InGaZnO$_4$ in a low-density amorphous state at 4.75 g/cm³, In atom (bonded to 4 O; to 5 O without the defect; 2.32 Å from the defect) at an O vacancy (charge +2; the missing O was bonded to 2 In and 1 Ga; nearest metals In at 2.1 Å, In at 2.3 Å, Ga at 2.7 Å, Ga at 3.3 Å and Ga at 3.9 Å) by LAK on r2SCAN geometries (remark: such values missed their lab check, which had only other elements; a learned potential made the glass) -> quadrupole coupling C_Q of ¹¹⁵In -300 MHz
amorphous In-Ga-Zn oxide (In:Ga:Zn = 5:1:3), In atom (bonded to 6 O; 3.65 Å from the defect) at interstitial H (charge -1; as a hydroxyl; nearest metals Zn at 2.4 Å, In at 2.6 Å, Zn at 2.6 Å, In at 2.7 Å and Zn at 2.9 Å) by HSE06 on r2SCAN geometries (remark: such values missed their lab check, which had only other elements; a learned potential made the glass; it may ionize in a larger cell; metals trap two of the electrons, and in HSE06 such forms are almost never as stable as charge +1; includes a lasting rearrangement of the glass) -> quadrupole coupling C_Q of ¹¹⁵In -189 MHz
amorphous 5:1:6 indium-gallium-zinc oxide, In atom (bonded to 4 O at 2.03 to 2.10 Å), defect-free, quenched sample 4 by LAK on r2SCAN geometries (remark: such values missed their lab check, which had only other elements; a learned potential made the glass) -> quadrupole coupling C_Q of ¹¹⁵In 194 MHz
amorphous 3:1:1 indium-gallium-zinc oxide, In atom (bonded to 5 O; 2.59 Å from the defect) at an O vacancy holding one H (charge +1; as H on metal; the missing O was bonded to 2 In and 1 Ga; nearest metals Ga at 1.6 Å, In at 2.2 Å, In at 2.6 Å, In at 3.2 Å and In at 3.6 Å) by LAK on r2SCAN geometries (remark: such values missed their lab check, which had only other elements; a learned potential made the glass) -> quadrupole coupling C_Q of ¹¹⁵In 332 MHz
amorphous In2O3, In atom (bonded to 5 O; to 6 O without the defect; 3.41 Å from the defect) at interstitial H (charge -1; as a hydroxyl; nearest metals In at 2.7 Å, In at 2.9 Å, In at 2.9 Å, In at 3.0 Å and In at 3.2 Å) by HSE06 on r2SCAN geometries (remark: such values missed their lab check, which had only other elements; a learned potential made the glass; the structure isn't a minimum in HSE06; it may ionize in a larger cell; metals trap two of the electrons, and in HSE06 such forms are almost never as stable as charge +1; includes a lasting rearrangement of the glass) -> quadrupole coupling C_Q of ¹¹⁵In 235 MHz
amorphous 1:1:2 indium-gallium-zinc oxide, In atom (bonded to 6 O; 3.69 Å from the defect) at interstitial H (charge +1; as a hydroxyl; nearest metals Ga at 2.4 Å, Zn at 2.6 Å, Zn at 2.8 Å, Ga at 2.8 Å and In at 3.0 Å) by HSE06 on r2SCAN geometries (remark: such values missed their lab check, which had only other elements; a learned potential made the glass) -> quadrupole coupling C_Q of ¹¹⁵In 114 MHz
amorphous 3:1:2 indium-gallium-zinc oxide, In atom (bonded to 6 O at 2.18 to 2.30 Å), defect-free, quenched sample 2 by LAK on r2SCAN geometries (remark: such values missed their lab check, which had only other elements; a learned potential made the glass) -> quadrupole coupling C_Q of ¹¹⁵In -66 MHz
amorphous 1:2:1 indium-gallium-zinc oxide, In atom (bonded to 6 O at 2.10 to 2.22 Å), defect-free, quenched sample 3 by r2SCAN (remark: such values missed their lab check, which had only other elements; a learned potential made the glass) -> quadrupole coupling C_Q of ¹¹⁵In -153 MHz, field-gradient asymmetry η 0.25